DFT results

r2SCAN gives a Ge vacancy near the interface of SiO2 on Si0.75Ge0.25(110) strained to Si (6.8 Å into the Si0.75Ge0.25 from interface 1, at a site bonded to 1 Ge + 3 Si) (remark: one site in one model; a nearby site is lower; a lower state of another sort isn't counted; not converged with the cell's size; the same calculation in HSE06 missed its lab check) a defect effective U parameter centered on charge state +1 of 0.14 eV and a defect effective U parameter centered on charge state 0 of 0.63 eV.